With PBEsol, we obtain for Mg3STe2 in P3m1 an elastic Debye temperature θD of 206.8 K.